Formula	Space group	System	Theory	Remark	Result	expt.
C1 N2 Ta1 W2	Amm2, no. 38	(010) surface, 13.2 Å thick film	r2SCAN+rVV10	doubtful: it includes the strain energy of another functional's geometry	surface energy γ 2.97 J/m²	-
O4 Ru1 W1	Cmmm, no. 65	(100) surface, 10.1 Å thick film	PET-MAD-S 1.6 (machine-learned potential)	-	surface energy γ 1.73 J/m²	-
chalcopyrite AgGaSe2	I-42d	(110) surface, 6.3 Å film	HSE06@PBE	-	ionisation energy 6.39 eV	-
orthorhombic tridymite (SiO₂)	C222₁, no. 20	(110) surface, 8.7 Å thick film	PBEsol	-	ionisation energy 8.28 eV	SiO2 (amorphous): ionisation energy = 9.4 eV